Simulation summary

* W (110), bare, tetrakis(dimethylamido)hafnium adsorbed on a full inhibitor layer of butanal (bound by butanal → C4H7O* + ½ H2; 4.0 per nm²), 1.48 nm² slab cell, gas phase at 10 Pa: transition-state theory on optB88-vdW//r²SCAN+rVV10 (remark: not checked against measurements; with estimated vibrations) log₁₀ of the equilibrium fractional surface coverage of the undissociated molecule at 250 °C, reactions excluded -7.4
* amorphous SiO2 with 4.1 OH per nm², trimethylaluminium adsorbed on a full inhibitor layer of bis(dimethylamino)dimethylsilane (bound by SiMe2(NMe2)2 + H* → SiC4H12N* + C2H7N; 2.1 per nm²), less one molecule per cell,, 1.45 nm² cell, gas at 10 Pa: transition-state theory on rev-vdW-DF2//r²SCAN+rVV10 (remark: not checked against measurements; one patch of a glass that a learned potential made; the reference layer relaxed to a lower form; the slab has a lower form; with estimated vibrations) log₁₀ of the equilibrium fractional surface coverage of the undissociated molecule at 250 °C, reactions excluded -4.0
* Ru (0001), bare, methoxo(methyl)bis(methylcyclopentadienyl)hafnium adsorbed on a full inhibitor layer of butanethiol (bound by BuSH → C4H9S* + ½ H2; 5.7 per nm²), 1.57 nm² slab cell, gas phase at 10 Pa: transition-state theory on r²SCAN+rVV10 (remark: not checked against measurements; with estimated vibrations) log₁₀ of the equilibrium fractional surface coverage of the undissociated molecule at 250 °C, reactions excluded -10.1